DFT results

r²SCAN run on TiNb4Tc5 (space group P4/mmm, No. 123) finished: mean Bader charge (Ti) = 1.34 e, mean Bader charge (Nb) = 1.00 e, mean Bader charge (Tc) = -1.07 e
r2SCAN+U run on Rb2GaNp3O12 (space group C2/m) finished: mean Bader charge (Rb) = 0.92 e, mean Bader charge (Ga) = 2.07 e, mean Bader charge (Np) = 2.91 e, mean Bader charge (O) = -1.05 e
r²SCAN run on Nb2MnPt3 (space group Cmmm) finished: mean Bader charge (Nb) = 1.21 e, mean Bader charge (Mn) = 0.71 e, mean Bader charge (Pt) = -1.04 e
r2SCAN+rVV10 run on NaTl2InI6 (space group R3, No. 146) finished: mean Bader charge (Na) = 0.86 e, mean Bader charge (Tl) = 0.64 e, mean Bader charge (In) = 1.26 e, mean Bader charge (I) = -0.57 e